DFT results

Task: estimate the r2SCAN+rVV10 result for CdAlBr4 (P-1, no. 2).
Answer: layer thickness between outermost atomic planes 6.20 Å, interlayer distance in the bulk crystal 9.49 Å and shortest distance between atoms in adjacent layers 3.93 Å

Task: estimate the r2SCAN+rVV10 result for HfTeSe4 (P2/m, no. 10).
Answer: layer thickness between outermost atomic planes 3.19 Å, relaxation strain of the exfoliated layer 0.0 %, interlayer distance in the bulk crystal 6.17 Å and shortest distance between atoms in adjacent layers 3.72 Å